First-principles data

[GGA-PBEsol] Ti5Ni5Ge6 (#6), neutral antisite germanium on the nickel sublattice (GeNi) (site 2 of 4), 32-atom cell: density of states within about 0.4 eV of the Fermi level = 0.611 states/eV per atom
[r²SCAN+D3(BJ)-ATM+SOC] Zr3Ta5C8 (#8): density of states within about 0.4 eV of the Fermi level = 0.263 states/eV per atom
[MS1] Hf2RhAu3 (#99), manganese at the hafnium position (MnHf) (next to 6 Au and 4 Rh), 1 in 8: density of states within about 0.4 eV of the Fermi level = 0.451 states/eV per atom, spin polarisation near the Fermi level = 8.31 %, net spin moment of the cell = 4.436 μB, largest spin moment on one atom = 4.140 μB
[r²SCAN] Ru3GaAl2 (#65), neutral antisite gallium on the aluminum sublattice (GaAl), 24-atom cell: density of states within about 0.4 eV of the Fermi level = 0.732 states/eV per atom
[r²SCAN+rVV10] Fe2Co (#139): density of states within about 0.4 eV of the Fermi level = 0.373 states/eV per atom, spin polarisation near the Fermi level = -30.82 %, largest spin moment on one atom = 2.949 μB
[HSE] Ba2Pt6AlP (#166), neutral antisite aluminum on the platinum sublattice (AlPt), 30-atom cell: density of states within about 0.4 eV of the Fermi level = 0.280 states/eV per atom
[r²SCAN] Hf2Mo3Si (#194), neutral antisite silicon on the hafnium sublattice (SiHf), 36-atom cell: density of states within about 0.4 eV of the Fermi level = 0.646 states/eV per atom
[HSE] ordered Zr0.5Ti0.5NbN2 (#156), neutral antisite titanium on the zirconium sublattice (TiZr), 32-atom cell: density of states within about 0.4 eV of the Fermi level = 0.228 states/eV per atom
[HSE] VTa4NbC6 (#156): density of states within about 0.4 eV of the Fermi level = 0.278 states/eV per atom
[DFT-LDA] Ir4In3Sn3 (#10): density of states within about 0.4 eV of the Fermi level = 0.400 states/eV per atom
[rev-vdW-DF2] Pt3PdSe8 (R-3m): density of states within about 0.4 eV of the Fermi level = 0.196 states/eV per atom
[HSE] Cu3SbS4 (Pmn21), Be substituting for Cu (site 2 of 2), 1 in 12 (remark: doubtful: the run may have ended in a false, metastable or unconverged electronic or spin state): density of states within about 0.4 eV of the Fermi level = 0.276 states/eV per atom
[optB88-vdW] ordered Si0.5Ge0.125Sn0.375 (#25), neutral silicon vacancy (VSi) (site 3 of 3), 32-atom cell: density of states within about 0.4 eV of the Fermi level = 0.261 states/eV per atom
[HSE] ScHfMo4 (#216), niobium at the molybdenum position (NbMo), 1 in 16: density of states within about 0.4 eV of the Fermi level = 0.725 states/eV per atom
[MS2] W4C3Si (P63/mmc), In substituting for Si, 25% In: density of states within about 0.4 eV of the Fermi level = 0.490 states/eV per atom
[r²SCAN] Ti4MoNi (P4/mmm), neutral Mo vacancy, 24-atom cell: density of states within about 0.4 eV of the Fermi level = 1.230 states/eV per atom
[DFT-LDA] Au16Al7Ge (#69), close pair: density of states within about 0.4 eV of the Fermi level = 0.245 states/eV per atom
[GFN1-xTB (tight binding)] Ge5Si2C (#35), neutral copper interstitial (Cu_i), 32-atom cell: density of states within about 0.4 eV of the Fermi level = 0.372 states/eV per atom
[revTPSS] TiNbMo2Al12 (#139), neutral nitrogen interstitial (N_i), 32-atom cell: density of states within about 0.4 eV of the Fermi level = 0.327 states/eV per atom
[HSE] SrAg6As2 (#123): density of states within about 0.4 eV of the Fermi level = 0.260 states/eV per atom
[r²SCAN+D3(BJ)] Hf8C4N3 (#12), neutral hafnium vacancy (VHf) (next to 2 C and 3 N), 30-atom cell: density of states within about 0.4 eV of the Fermi level = 0.208 states/eV per atom
[MGGAC] YFe2Ga2C (P4/mmm), neutral C vacancy, 24-atom cell (remark: doubtful: the cells may be in different spin or electronic states, so their differences needn't come from the stated change): density of states within about 0.4 eV of the Fermi level = 0.442 states/eV per atom, net spin moment of the cell = 17.09 μB
[r²SCAN] ordered SnSi2.5Ge2.5C (#1), neutral antisite germanium on the tin sublattice (GeSn) (next to 4 Ge), 28-atom cell: density of states within about 0.4 eV of the Fermi level = 0.093 states/eV per atom
[MS1] ordered Ba0.5Sr0.5MgSi (#99): density of states within about 0.4 eV of the Fermi level = 0.085 states/eV per atom
[WC] TaW3Mo2 (#123): density of states within about 0.4 eV of the Fermi level = 0.462 states/eV per atom
[r²SCAN] TiAlV2C4 (#2): density of states within about 0.4 eV of the Fermi level = 0.316 states/eV per atom
[r²SCAN+SOC] Ag8In2Sn (#2), neutral indium vacancy (VIn), 33-atom cell: density of states within about 0.4 eV of the Fermi level = 0.278 states/eV per atom
[BEEF-vdW] Mg2Ni3P (P63/mmc): density of states within about 0.4 eV of the Fermi level = 0.507 states/eV per atom
[AM05] Sr2AgZn4Ga3 (#21), lead at the gallium position (PbGa) (5-fold site), 1 in 9: density of states within about 0.4 eV of the Fermi level = 0.411 states/eV per atom
[GGA-PBEsol] LaAuCuGa2 (#67): density of states within about 0.4 eV of the Fermi level = 0.546 states/eV per atom
[GGA-PBEsol] NiAs-type AuSn, vanadium at the gold position, 1 in 16 (remark: doubtful): density of states within about 0.4 eV of the Fermi level = 0.411 states/eV per atom, net spin moment of the cell = 2.805 μB
[HISS] WNi7 (#187), neutral nickel vacancy (VNi) (site 3 of 3), 24-atom cell (remark: doubtful: the average over energy may be far from the value at the Fermi level itself, and can even change the other way): density of states within about 0.4 eV of the Fermi level = 0.497 states/eV per atom